r²SCAN run on AuHf₃N (space group No. 166), carbon-on-nitrogen substitution (C_N), 1 of 7 replaced finished: lattice constant a = 6.211 Å, lattice constant c = 7.613 Å, mean distance from the doped site to its 6 nearest neighbours = 2.199 Å, change in volume per atom = 0.535 %
GGA-PBEsol run on Sr₃SeF₃ (space group No. 148), oxygen-on-fluorine substitution (O_F), 1 of 12 replaced finished: net spin moment of the cell = 1 μB, largest spin moment on one atom = 0.017 μB
GGA-PBEsol run on ZrTi4Pt3Si8 (space group Pm), Pd substituting for Pt (site 2 of 3), 1 in 6 finished: density of states within about 0.4 eV of the Fermi level = 0.537 states/eV per atom
GGA-PBEsol run on CuAl3 (space group P-3m1), In substituting for Al (site 5 of 7), 8.33% In finished: density of states within about 0.4 eV of the Fermi level = 0.364 states/eV per atom